DFT results

formula & system & method & remark & result \\
\hline
Ta(CH3O)* ⟶ Ta* + CH3O* dissociation on the Si-terminated (10-12) facet of TaSi2 & - & rev-vdW-DF2 & this method puts whole depositions too far uphill & ΔrE for separately adsorbed species 1.05 eV \\
the gas-phase reaction Ti(CH2Ph)Cl3 → TiCl3 + CH2Ph & - & a collision-limit estimate on ωB97M-V//PBE0-D3(BJ) & not checked against measurements; unsure, as CCSD(T) disagrees & upper-bound log10 k(p→∞) at 200 °C, with k in s⁻¹ 1.2; upper-bound log10 k(p→∞) at 300 °C, with k in s⁻¹ 4.4; upper-bound log10 k(p→∞) at 400 °C, with k in s⁻¹ 6.6 \\
gas-phase DEA pathway of NbO(OH) with NbO⁻ as the ionic fragment and OH as the neutral fragment & - & r2SCAN-D4//ωB97X-D3(BJ) & not checked against measurements & 0 K thermochemical threshold energy 3.77 eV \\
reaction cyclo[C(CH2CH3)CH(O)CHCHCHCH]* → PhEt* + O* on Ru(10-15) & PhEt: ethylbenzene & RPBE//rev-vdW-DF2 & not checked against measurements & ΔrE for separately adsorbed species -1.69 eV \\